{"compound": "a-InGaZnO4 (cooling rate 270 K/ps)", "system": "O atom (neighbours Ga at 1.79 Å (which has 4 O), Ga at 1.82 Å (4 O), In at 2.55 Å (4 O); 2.3 Å from the defect) at an O vacancy (charge 0; the missing O was bonded to 2 In and 1 Ga; nearest metals In at 1.0 Å, In at 2.2 Å, Ga at 2.9 Å, Ga at 3.4 Å and Zn at 3.7 Å), smeared by 1 eV, energy axis anchored to the peak position measured for ZnO", "method": "r²SCAN with half a core hole", "remark": "such values missed their lab check; a learned potential made the glass; the structure isn't a minimum in HSE06", "oxygen K-edge photoabsorption onset (defined by σ reaching 0.25 Mb) [eV]": 532.07, "O K-edge absorption centroid position in the 528–548 eV window [eV]": 538.82, "E_peak (O K-edge XAS, peak 1 of 4) [eV]": 534.8, "O K-edge absorption peak energy (2nd of 4 peaks) [eV]": 537.0, "O K-edge XANES peak position (peak 3 of 4) [eV]": 540.2, "position of the 4th of 4 absorption peaks at the O K edge [eV]": 543.0}